Computed values

rutile titanium(IV) oxide [P4$_{2}$/mnm], aluminum incorporated on the titanium sublattice next to a vacancy on the oxygen sublattice, charge +2, spin 1/2, about C1 symmetry, nucleus: Ti with 6 O at 1.80 to 2.20 Å, 2.2 Å from the atom with the most spin by PBEsol on HSE06 geometries → ⁴⁷Ti Fermi contact term a$_{iso}$ 1.75 MHz, ⁴⁷Ti anisotropic hyperfine coupling b (A∥ = a + 2b) 0.13 MHz, e²qQ/h of ⁴⁷Ti 14.8 MHz, Voronoi spin population of the atom -0.012 electrons